Task: estimate the DFT (PBEsol) result for a neutral Nb vacancy in ZrNb2CN2 [I4/mmm] (30-atom cell).
Answer: density of states within about 0.4 eV of the Fermi level 0.338 states/eV per atom

Task: estimate the vdW-DF2 result for beta-NiMn.
Answer: magnetic moment 2.2 μB per atom

Task: estimate the DFT (PBE) result for ScBiO2Se [#63].
Answer: mean distance from Sc to its 4 nearest neighbours 2.071 Å

Q: What does DFT (PBE) give for the (11-20) surface of ScAlN2 [P3m1] (5.0 Å film)?
A: The electron affinity is 2.3 eV.